Computed values

Within RPBE//r2SCAN+rVV10, the reaction AsH2C(CH3)3(g) → AsHC(CH3)3* + H* (dissociative adsorption; AsHC(CH3)3 goes to the In atom and H to the P atom) at the two atoms of one dimer (bare In and bare P) on clean InP(001)-2×4 with mixed dimers (2.77 nm² cell) (remark: not checked against measurements) is found to have an adsorption energy prior to reaction, negative for binding of 0.05 eV and an energy change on going from the separated reactants to the product of -0.48 eV.